First-principles data

1. PrSCl in P4/nmm: GGA-PBEsol density 5.355 g/cm³, mean distance to the nearest neighbour 2.806 Å, lattice constant a 4.169 Å, lattice constant c 7.436 Å, mean distance from the S site to its 13 nearest neighbours 3.298 Å
2. Mg3HfRh8 in P3m1: GGA-PBEsol density 9.534 g/cm³, mean distance to the nearest neighbour 2.649 Å, lattice constant a 5.094 Å, lattice constant c 8.328 Å, mean distance from the Rh site to its first shell of neighbours 2.669 Å
3. Nb6CuP2 in P-62m: GGA-PBEsol density 8.055 g/cm³, mean distance to the nearest neighbour 2.569 Å, lattice constant a 6.818 Å, lattice constant c 3.497 Å, mean distance from the Nb site to its first shell of neighbours 2.845 Å
4. Hg3Zn4Te7 in R3m, R3m site ordering, fraction of unlike pairs = 14%: r²SCAN density 6.617 g/cm³, mean distance to the nearest neighbour 2.707 Å, lattice constant a 4.456 Å, lattice constant c 76.90 Å
5. La2NdAg in I4/mmm: GGA-PBEsol density 7.524 g/cm³, mean distance to the nearest neighbour 3.287 Å, lattice constant a 5.232 Å, lattice constant c 17.09 Å, mean distance from the Nd site to its 4 nearest neighbours 3.189 Å
6. HgCdSTe in R3m: r²SCAN density 6.427 g/cm³, mean distance to the nearest neighbour 2.626 Å, lattice constant a 4.422 Å, lattice constant c 21.64 Å, mean distance from the Cd site to its first shell of neighbours 2.530 Å
7. B2 IrAl in Pm-3m, under uniaxial strain of +3% in the [110] direction: r²SCAN density 13.36 g/cm³, mean distance to the nearest neighbour 2.575 Å, shortest distance from Ir to its first shell of neighbours 2.575 Å, longest distance from Ir to its first shell of neighbours 2.638 Å, mean transverse strain -0.735 % [experiment: unstrained IrAl (Pm-3m): density = 13.709 g/cm³ (X-ray)]
8. CaLi4Sb2 in R-3m: GGA-PBEsol density 3.488 g/cm³, mean distance to the nearest neighbour 2.798 Å, lattice constant a 4.629 Å, lattice constant c 23.96 Å, mean distance from the Sb site to its 10 nearest neighbours 2.968 Å
9. Ti2RuNiBi2 in I-42d: HSE density 9.805 g/cm³, mean distance to the nearest neighbour 2.593 Å, lattice constant a 6.117 Å, lattice constant c 12.19 Å, mean distance from the Ti site to its 4 nearest neighbours 2.647 Å
10. LaY2Co4In2 in C2/m: r²SCAN density 6.908 g/cm³, mean distance to the nearest neighbour 2.571 Å, lattice constant a 10.29 Å, lattice constant b 4.256 Å, lattice constant c 8.621 Å, β of the conventional cell 95.02 °
11. GaIn3N4 in C2/m: r²SCAN density 8.209 g/cm³, mean distance to the nearest neighbour 2.231 Å, lattice constant a 10.70 Å, lattice constant b 3.224 Å, lattice constant c 5.599 Å, β of the conventional cell 100.1 °
12. Ca4SnGeS6 in C2/m: HSE density 3.271 g/cm³, mean distance to the nearest neighbour 2.810 Å, lattice constant a 6.955 Å, lattice constant b 12.10 Å, lattice constant c 6.951 Å, β of the conventional cell 109.3 °
13. Ca2HfO4 in I4/mmm: HSE density 5.442 g/cm³, mean distance to the nearest neighbour 2.078 Å, lattice constant a 4.041 Å, lattice constant c 12.06 Å, mean distance from the Hf site to its 6 nearest neighbours 2.034 Å
14. La6Co2Mn in P-31m: r²SCAN density 6.101 g/cm³, mean distance to the nearest neighbour 2.738 Å, lattice constant a 7.007 Å, lattice constant c 6.440 Å, mean distance from the Mn site to its 6 nearest neighbours 2.730 Å
15. triiron tetraselenide in Fd-3m: r²SCAN (remark: not the ground state) density 5.661 g/cm³, lattice constant a 10.43 Å, mean distance from the Fe site to its first shell of neighbours 2.497 Å [experiment: Fe3Se4 (monoclinic, pseudo NiAs type, C2/m): density = 6.52 g/cm³ (powder, 293 K, X-ray density from cell, neutron diffraction)]
16. silver dithionate in C2/m: r2SCAN+D3(BJ) density 4.064 g/cm³, mean distance to the nearest neighbour 1.638 Å, lattice constant a 6.781 Å, lattice constant b 7.579 Å, lattice constant c 6.707 Å, β of the conventional cell 117.0 °
17. La3Cu7Pd2 in R-3m: r²SCAN density 8.548 g/cm³, mean distance to the nearest neighbour 2.711 Å, lattice constant a 5.227 Å, lattice constant c 26.46 Å, mean distance from the Cu site to its first shell of neighbours 2.639 Å
18. Zr4HfSiN2 in P-6m2: r²SCAN density 7.467 g/cm³, mean distance to the nearest neighbour 2.462 Å, lattice constant a 3.250 Å, lattice constant c 14.58 Å, mean distance from the Zr site to its 3 nearest neighbours 2.279 Å
19. Mn3SiTe4 in I-42m: GGA-PBEsol (remark: not the ground state) density 5.100 g/cm³, mean distance to the nearest neighbour 2.635 Å, lattice constant a 6.139 Å, lattice constant c 12.15 Å, mean distance from the Mn site to its 4 nearest neighbours 2.659 Å
20. FeCoPt2 in P4/mmm: GGA-PBEsol density 15.92 g/cm³, mean distance to the nearest neighbour 2.642 Å, lattice constant a 3.774 Å, lattice constant c 3.699 Å, mean distance from the Fe site to its 12 nearest neighbours 2.651 Å
21. In3AlP2Sb2 in Amm2: r²SCAN density 4.896 g/cm³, mean distance to the nearest neighbour 2.558 Å, lattice constant a 8.688 Å, lattice constant b 8.673 Å, lattice constant c 12.19 Å
22. Sc4TiMnPt6 in P-3m1: r²SCAN density 11.65 g/cm³, mean distance to the nearest neighbour 2.707 Å, lattice constant a 5.413 Å, lattice constant c 8.164 Å, mean distance from the Pt site to its 12 nearest neighbours 2.866 Å
23. SiSe in C2/m: rVV10 density 3.367 g/cm³, mean distance to the nearest neighbour 2.345 Å, lattice constant a 4.809 Å, lattice constant b 12.23 Å, lattice constant c 4.005 Å, β of the conventional cell 116.3 °
24. LaRuC2 in P41: r²SCAN density 7.299 g/cm³, mean distance to the nearest neighbour 1.904 Å, lattice constant a 3.972 Å, lattice constant c 15.23 Å, shortest distance from Ru to another atom 2.022 Å